{"formula": "dehydrated a-SiO₂ (strained, exposed Si sites, 1.4 free OH nm⁻²)", "case": "O atom (bonded to H and C, and to Si of the surface) of intact adsorbed MeOH, coverage 0.69 per nm²", "xc": "HSE06 ΔSCF on r²SCAN+rVV10 geometries", "remark": "its lab check passed, but had no case like this; one small patch, and a learned potential made the glass; the surface is metastable, as it has a lower form", "core-level O 1s binding energy (from the vacuum level of the adsorbate-free surface, calibrated to one measured line) [eV]": 541.54, "core-level O 1s binding-energy shift (relative to the substrate's own line) [eV]": 3.38}